DFT results

Within GGA-PBE, Pd2AsPBr2 (P2_1, No. 4) (remark: doubtful: the cell and its end members may not have kept one structure) is found to have a ΔE$_{mix}$ vs. P212121 PdPBr and P212121 PdAsBr of -7.461 meV per atom.